Simulation summary

r2SCAN+rVV10 gives Sr2CaPbO (P4/mmm) (remark: with spin-orbit coupling) an energy above the convex hull of competing phases of 34 meV/atom.

DFT (r2SCAN) predicts that the (010) surface of Ba5Ti2Re2O13 (Cmcm) has an ionization energy of 1.03 eV.